Simulation summary

triclinic BiBa4P3O10 in P1 by SevenNet-0+D3(BJ) (machine-learned potential) → softest optical mode frequency at q = 0 (negative if unstable) 42.39 cm-1
monoclinic TiBaAs2O8 in C2/m by GGA-PBEsol → softest optical mode frequency at q = 0 (negative if unstable) 31.59 cm-1